Computed values

Calculations on the Ga3NiSr(100) surface in I4mm (slab thickness = 8.5 Å) with r2SCAN meta-GGA yield a vacuum work function of 3.7 eV.
Calculations on the Zn2Ag2Au3(001) surface in C2/m (slab thickness = 6.3 Å) with HSE06 hybrid DFT (remark: doubtful) yield a vacuum work function of 4.7 eV.
Calculations on the (100) surface of Nb4WSi3 in I4/mcm (9.9 Å film) with DFT (PBEsol) yield a vacuum work function of 4.3 eV.
Calculations on a (111) film of Ti6Al2C (about 14 Å thick (on the ordered crystal's own axes), with Ga for the outermost Al) with DFT (PBEsol) yield a vacuum work function of 4.3 eV.
Calculations on the Zn2AgPd(110) surface in P4/mmm (slab thickness = 6.0 Å) with HSE06 hybrid DFT yield a vacuum work function of 4.4 eV.
With HSE06 hybrid DFT, we obtain for the (110) surface of VPt3Zn2 in P4/mmm (7.8 Å film) a vacuum work function of 4.7 eV.
With optB88-vdW, we obtain for the WTa2Si2(101) surface in P4/mbm (slab thickness = 12.4 Å) a vacuum work function of 4.4 eV.
Calculations on the (110) surface of Mg3Gd2Ni2 in Cmmm (7.6 Å film) with HSE06 hybrid DFT yield a vacuum work function of 3.3 eV.
Calculations on the MnZrP(010) surface in Pnma (slab thickness = 7.2 Å) with HSE06 hybrid DFT (remark: doubtful) yield a vacuum work function of 3.9 eV.
Calculations on the (11-20) surface of Fe5Pt in R-3m (5.8 Å film) with r2SCAN meta-GGA (remark: not the ground state) yield a vacuum work function of 4.3 eV.
With r2SCAN meta-GGA, we obtain for the (001) surface of Ta2AlO6 in P42/mnm (13.4 Å film) a vacuum work function of 4.8 eV.
Calculations on the Ga2Zn2Pt2Mg(11-20) surface in R-3m (slab thickness = 10.8 Å) with r²SCAN+D3(BJ)-ATM yield a vacuum work function of 4.6 eV.